Simulation summary

Compound & Case & Functional & Remark & Effective correlation energy U (charge 0) [eV] \\
\hline
extra carbon atom in an interstitial position near the SiO$_2$/SiC(11$\bar{2}$0) boundary (4H polytype) & 4.7 Å into the amorphous SiO2 from interface 1, bonded to 2 O + 1 Si at charge +2, bonded to 1 O + 2 Si at charge -2 & r2SCAN & one site in one model; includes a wider rearrangement of the stack; the defect moves or rebonds away from this site; not converged with the cell's size; its depth differs with its charge; the same calculation in HSE06 missed its lab check & 1.81 \\